Within PBEsol, RbKNaP (P63mc, #186) is found to have a unit-cell edge length a of 5.221 Å, a c of 10.65 Å, a ρ of 2.358 g/cm3 and a mean nearest-neighbour distance of 3.234 Å. Within PBEsol, Cu3TaS3Te (R3m, #160) is found to have a direction-averaged optical dielectric constant of 7.437 and a direction-averaged n(0) of 2.727. Within HSE06, LaCoNiAs2 (I-4m2, #119) (remark: doubtful; without LO-TO splitting) is found to have a top zone-centre optical mode of 226 cm-1. AgCu2Cl4 (I-4, #82) was studied in PBEsol, where its lowest optical-branch frequency at the BZ center (negative for an imaginary mode) equals 43.12 cm-1. zinc-blende BeS (+2% biaxial strain parallel to (110)) was studied in PBEsol (remark: without LO-TO splitting), where its top zone-centre optical mode equals 562 cm-1. Ir2PtNi (Pmmm) was studied in PBEsol, where its ρ equals 19.64 g/cm3, its mean nearest-neighbour distance equals 2.610 Å, its unit-cell edge length a equals 2.702 Å, its lattice parameter b equals 3.715 Å, its c equals 5.374 Å and its average Ir-site bond length (12 nearest neighbors) equals 2.673 Å. Mg3CdO4 (Pmmm, #47) (uniaxial strain ε = +0.75% along [100]) was studied in PBEsol (remark: without LO-TO splitting), where its top zone-centre optical mode equals 559 cm-1. RhGaS (Pmn21, #31) (uniaxial strain ε = +2% along [010]) was studied in AM05, where its strain-induced change in total energy equals 3.462 meV/atom and its uniaxial tensile stress (negative in compression) equals 3.439 GPa. Cs5H3F2 (C2/m) (-1.2% biaxial strain in the (001) plane) was studied in r2SCAN (remark: without LO-TO splitting), where its top zone-centre optical mode equals 680 cm-1. Within PET-MAD-S 1.6 (machine-learned potential), SrLaCuGa (F-43m, #216) is found to have a lowest optical-branch frequency at the BZ center (negative for an imaginary mode) of 26.71 cm-1. Within PET-OMAD-S (machine-learned potential), Ge5SSeTe3 (Cm, #8) (+2% biaxial strain in (001), no Poisson relaxation) (remark: without LO-TO splitting) is found to have a top zone-centre optical mode of 232 cm-1. Within r2SCAN, HfVN2 (P-6) is found to have a mean atomic volume of 10.3 Å³/atom. Al4P2AsSb (Amm2, #38) was studied in PET-OMat-S+D3(BJ) (machine-learned potential), where its mean atomic volume equals 22.9 Å³/atom. Pb2CdSn3Se6 (C2/m, #12) was studied in MACE-MPA-0 (machine-learned potential), where its mean atomic volume equals 28.1 Å³/atom. 2H-YCuO2 (P63/mmc, #194) (at 5 GPa) was studied in SCAN+rVV10, where its mean atomic volume equals 14.6 Å³/atom. SnPtGe (F-43m, #216) was studied in r2SCAN, where its density of states within about 0.2 eV of the Fermi energy equals 0.342 states/eV per atom, its average Fermi velocity equals 8.812 10⁵ m/s, its direction-averaged Drude plasma frequency equals 5.899 eV and its direction-averaged ρλ equals 13.42 10⁻¹⁶ Ω m². HfN2O6F2 (P-3m1, #164) was studied in HSE06+D3, where its calculated VBM–CBM gap equals 4.97 eV. TlAs (P4/nmm, #129) was studied in r2SCAN+rVV10, where its mean atomic volume equals 25.0 Å³/atom. Within PBEsol, SnSSe (I41md, #109) (uniaxial strain ε = +1.5% along [110]) is found to have a lowest optical-branch frequency at the BZ center (negative for an imaginary mode) of 49.06 cm-1, an orientation-averaged phonon thermal conductivity at room temperature of 4.017 W/m-K, an in-plane (⊥ c) lattice thermal conductivity at room temperature of 4.076 W/m-K, a phonon thermal conductivity along the c-axis at room temperature of 3.899 W/m-K and an average lattice thermal conductivity of the isotopically pure crystal at room temperature of 4.064 W/m-K. BeZnSi2Sb3P (P1, #1) was studied in SG4 (remark: doubtful: it includes the strain energy of another functional's geometry), where its ΔHf equals 0.04 eV/atom. Hf3C2N (P-3m1, #164) (shear strain of +5.4% between the [0001] and [1-100] directions) was studied in LDA (VWN), where its density of states within about 0.2 eV of the Fermi energy equals 0.164 states/eV per atom. Within SevenNet-0 (machine-learned potential), Hf3VN (Pm-3m) is found to have a bulk elastic modulus of 164 GPa. Within PET-OMat-S (machine-learned potential), SrAu2GeS2Se2 (C2, #5) (fixed SrAg2GeS2Se2 cell) (remark: without LO-TO splitting) is found to have a top zone-centre optical mode of 347 cm-1. Within GFN1-xTB (tight binding), Ga5NP4 (I-4, #82) is found to have an elastic stiffness coefficient c44 of 51.45 GPa, a ν (Hill average) of 0.262, a Vickers hardness predicted by an empirical model of 6.106 GPa, a polycrystalline longitudinal sound velocity of 5.620 km/s, a polycrystalline transverse sound velocity of 3.194 km/s and a θD^el of 387.0 K.